bare W(110) surface, reaction HfCp2Me2 → Hf(C5H5)2Me* + Me* (HfCp2Me2 = bis(cyclopentadienyl)dimethylhafnium) at a full inhibitor layer of aniline (bound by aniline → C6H6N* + ½ H2; 2.7 per nm²), lateral cell area 1.48 nm², under 10 Pa of gas
functional: transition-state theory on optB88-vdW//r2SCAN+rVV10
remark: not checked against measurements; from a constrained structure, not a true saddle; its electronic state is in doubt; with estimated vibrations
log10 k_fwd (k_fwd in s⁻¹, adsorbed reactant) at 250 °C: -19.3

OH-terminated a-MoO3 (4.1 OH/nm²) as a model for molybdenum native oxide, reaction O-[C3H9Si]* + Ru(EtCp)2 → O-Ru(EtCp)* + [C3H9Si]EtCp (Ru(EtCp)2 = bis(ethylcyclopentadienyl)ruthenium) at a full inhibitor layer of (dimethylamino)trimethylsilane (bound by SiMe3(NMe2) + H* → SiC3H9* + C2H7N; 2.7 per nm²), less one molecule per cell,, lateral cell area 1.46 nm², under 10 Pa of gas
functional: transition-state theory on optB88-vdW//r2SCAN+rVV10
remark: not checked against measurements; a lower path may exist; a structure isn't fully relaxed; from a constrained structure, not a true saddle; its electronic state is in doubt; one patch of a glass that a learned potential made; with estimated vibrations
log10 k_fwd (k_fwd in s⁻¹, adsorbed reactant) at 250 °C: -43.4

amorphous HfO2 with 6.7 OH/nm², reaction O-[C3H9Si]* + HfI4 → O-HfI3* + [C3H9Si]I at a full inhibitor layer of (dimethylamino)trimethylsilane (bound by SiMe3(NMe2) + H* → SiC3H9* + C2H7N; 2.5 per nm²), lateral cell area 1.19 nm², under 10 Pa of gas
functional: transition-state theory on rev-vdW-DF2//r2SCAN+rVV10
remark: not checked against measurements; one patch of a glass that a learned potential made; with estimated vibrations
log10 k_fwd (k_fwd in s⁻¹, adsorbed reactant) at 250 °C: -5.2

bare Ru(0001) surface, reaction [C4H9S]* + AlH3(NMe3) → H* + [C4H9S]AlH2(NMe3) (AlH3(NMe3) = trihydrido(trimethylamine)aluminium) at a full inhibitor layer of butanethiol (bound by BuSH → C4H9S* + ½ H2; 5.7 per nm²), lateral cell area 1.57 nm², under 10 Pa of gas
functional: transition-state theory on rev-vdW-DF2//r2SCAN+rVV10
remark: not checked against measurements; from a constrained structure, not a true saddle; other bonds change too; the top may be a constrained point on the way into the layer; with estimated vibrations
log10 k_fwd (k_fwd in s⁻¹, adsorbed reactant) at 250 °C: -12.6

amorphous Al2O3 with 7.2 OH per nm², reaction O-H* + MoO2(acac)2 → O-MoO2(acac)* + Hacac (MoO2(acac)2 = bis(acetylacetonato)dioxomolybdenum) at a full inhibitor layer of aniline (bound by aniline + OH* → C6H6N* + H2O; 4.5 per nm²), 1.11 nm² cell, gas at 10 Pa
functional: transition-state theory on optB88-vdW//r2SCAN+rVV10
remark: not checked against measurements; a surface atom is drawn up, over an unknown barrier; crowded by its periodic images; from a constrained structure, not a true saddle; one patch of a glass that a learned potential made; the slab has a lower form; with estimated vibrations
log10 k_fwd (k_fwd in s⁻¹, adsorbed reactant) at 250 °C: -41.1

methyl-functionalized amorphous SiO2 (model of SiOCH) with 2.8 Si-CH3/nm² and 1.4 OH/nm², reaction O-[C3H9Si]* + Ni(dmap)2 → O-Ni(dmap)* + [C3H9Si]dmap (Ni(dmap)2 = bis(1-dimethylamino-2-propoxo)nickel) at a full inhibitor layer of (dimethylamino)trimethylsilane (bound by SiMe3(NMe2) + H* → SiC3H9* + C2H7N; 0.7 per nm²), lateral cell area 1.45 nm², under 10 Pa of gas
functional: transition-state theory on HSE06-D3(BJ)//r2SCAN+rVV10
remark: not checked against measurements; an unconfirmed saddle; one patch of a glass that a learned potential made; the slab may have a lower form; with estimated vibrations
log10 k_fwd (k_fwd in s⁻¹, adsorbed reactant) at 250 °C: -8.0

pristine TiN(100), reaction RuCpEt(CO)2 → C9H9O2Ru* + H* (by C-H scission, with the H going to the surface's N; RuCpEt(CO)2 = dicarbonyl(cyclopentadienyl)(ethyl)ruthenium), lateral cell area 1.16 nm², under 10 Pa of gas
functional: transition-state theory on optB88-vdW//r2SCAN+rVV10
remark: r2SCAN+rVV10 missed its lab check on sticking probabilities; with estimated vibrations
log10 k_fwd (k_fwd in s⁻¹, adsorbed reactant) at 250 °C: -1.7

amorphous TiO2 with 4.1 OH per nm², carrying the product of O-H* + Mo(NtBu)2(NMe2)2 → O-Mo(NtBu)2(NMe2)* + HNMe2, reaction Mo(NtBu)2(NMe2)* + H2 → MoH(NtBu)(NHtBu)(NMe2)* (with further changes of bonds), 1.46 nm² cell, gas at 10 Pa
functional: transition-state theory on ωB97M-V//r2SCAN+rVV10
remark: not checked against measurements; one patch of a glass that a learned potential made; other bonds change too; the precursor's own reaction is doubtful; with estimated vibrations
log10 k_fwd (k_fwd in s⁻¹, adsorbed reactant) at 250 °C: 6.4

Cl-covered Si0.5Ge0.5(100)-(2×1) in which both atoms of every dimer carry one Cl each, reaction PH2(tBu) → PH(tBu)* + H* (PH2(tBu) = (tert-butyl)phosphine), lateral cell area 1.22 nm², under 10 Pa of gas
functional: transition-state theory on ωB97M-V//r2SCAN+rVV10
remark: r2SCAN+rVV10 missed its lab check on sticking probabilities; a lower, reacted state exists; one random arrangement of the alloy; with estimated vibrations
log10 k_fwd (k_fwd in s⁻¹, adsorbed reactant) at 250 °C: 0.8

hydroxylated monoclinic ZrO2(-111), with 4.5 bridging OH per nm², carrying the product of Ru(dmbd)(CO)3 → Ru(dmbd)(CO)2* + CO, reaction Ru(dmbd)(CO)2* + H2 → Ru(dmbd)(CO)(H2)* + CO, lateral cell area 1.33 nm², under 10 Pa of gas
functional: transition-state theory on rev-vdW-DF2//r2SCAN+rVV10
remark: not checked against measurements
log10 k_fwd (k_fwd in s⁻¹, adsorbed reactant) at 250 °C: -4.0

4H-SiC(0001), with one H on each top Si atom, reaction Si-H* + Ru(PhEt)(Et-chd) → Si-Ru(Et-chd)(PhEt·H)* (Ru(PhEt)(Et-chd) = (1-ethyl-1,4-cyclohexadiene)(ethylbenzene)ruthenium), 0.98 nm² cell, gas at 10 Pa
functional: transition-state theory on rev-vdW-DF2//r2SCAN+rVV10
remark: this method missed its lab check on sticking probabilities; a higher saddle may lie on the way; a lower path may exist; crowded by its periodic images; on the hexagonally stacked one of this polytype's two terraces; with estimated vibrations
log10 k_fwd (k_fwd in s⁻¹, adsorbed reactant) at 250 °C: -10.3

bare Cu(111) surface, reaction Ru(tmm)(CO)3 → Ru(tmm)(CO)2* + CO* (Ru(tmm)(CO)3 = tricarbonyl(trimethylenemethane)ruthenium) at a full inhibitor layer of CF3COOH (bound by CF3COOH → C2O2F3* + ½ H2; 6.1 per nm²), less one molecule per cell,, lateral cell area 1.48 nm², under 10 Pa of gas
functional: transition-state theory on rev-vdW-DF2//r2SCAN+rVV10
remark: not checked against measurements; a surface atom is drawn up, over an unknown barrier; an unconfirmed saddle; the inhibitors move aside, over an unknown barrier; with estimated vibrations
log10 k_fwd (k_fwd in s⁻¹, adsorbed reactant) at 250 °C: -8.2

bare Mo(110) surface, reaction Ta(NtBu)(NMe2)3 → C10H26N4Ta* + H* (by C-H scission; Ta(NtBu)(NMe2)3 = (tert-butylimido)tris(dimethylamido)tantalum) at a full inhibitor layer of aniline (bound by aniline → C6H6N* + ½ H2; 2.6 per nm²), lateral cell area 1.54 nm², under 10 Pa of gas
functional: transition-state theory on optB88-vdW//r2SCAN+rVV10
remark: not checked against measurements; an unconfirmed saddle; with estimated vibrations
log10 k_fwd (k_fwd in s⁻¹, adsorbed reactant) at 250 °C: -6.4

pristine Si–Co–Si trilayer-terminated CoSi2(111), reaction HfCl4 → HfCl3* + Cl* at a full inhibitor layer of butanethiol (bound by BuSH → C4H9S* + H*; 3.6 per nm²), lateral cell area 1.10 nm², under 10 Pa of gas
functional: transition-state theory on optB88-vdW//r2SCAN+rVV10
remark: not checked against measurements; an unconfirmed saddle; with estimated vibrations
log10 k_fwd (k_fwd in s⁻¹, adsorbed reactant) at 250 °C: 7.5

β-Si3N4(0001) with 6.0 OH and 6.0 NH per nm², carrying the product of O-H* + Ru(dmpd)2 → O-Ru(dmpd)* + Hdmpd, reaction Ru(dmpd)* + H2 → RuH(dmpd)* + H* (with that H on an atom that held the fragment), lateral cell area 1.50 nm², under 10 Pa of gas
functional: transition-state theory on rev-vdW-DF2//r2SCAN+rVV10
remark: not checked against measurements; the precursor's own reaction is doubtful; the slab has a lower form
log10 k_fwd (k_fwd in s⁻¹, adsorbed reactant) at 250 °C: 7.4

Si(100)-(2×1), with one OH and one H on each dimer, and every OH on the same side of the row, reaction Si-H* + MoCl5 → Si-MoCl4* + HCl, 1.18 nm² cell, gas at 10 Pa
functional: transition-state theory on rev-vdW-DF2//r2SCAN+rVV10
remark: this method missed its lab check on sticking probabilities; a lower path may exist; a lower, reacted state exists; includes a surface proton's move; with estimated vibrations
log10 k_fwd (k_fwd in s⁻¹, adsorbed reactant) at 250 °C: 0.6